DFT results

isotropic Eliashberg theory in r2SCAN predicts that MgPtGe (space group Pnma) has a superconducting temperature by isotropic Eliashberg theory in r2SCAN of 0.8 K.